When B3K2MgP5 in No. 4 is calculated with r2SCAN+rVV10, the incompressibility is 55 GPa. When Os3W in No. 194 is calculated with r2SCAN meta-GGA, the incompressibility is 399 GPa. We ran r2SCAN meta-GGA on ZrPtBe in P63/mmc (no spin) and found that its incompressibility is 162 GPa. When As2P4Pt3 in No. 61 is calculated with r2SCAN meta-GGA, the incompressibility is 177 GPa.